Computed values

A (11-20) slab of zinc silicon nitride (ZnSiN2) in R3m (film thickness 7.6 Å) was studied in vdW-DF-cx, where its ionization energy equals 5.47 eV.